DFT (PBEsol) predicts that a neutral Se vacancy in LiZn2GaSe4 [I-42m] (40-atom cell, from the pure elements) has a formation energy E$_f$ of 2.89 eV.
r²SCAN+rVV10 predicts that Ga$_{Mg}$ (site 1 of 2) in beta-magnesium molybdate (1 in 8) has a M$_{tot}$ per cell of 1 Bohr magnetons and a maximum spin magnetic moment on a single atom of 0.103 Bohr magnetons.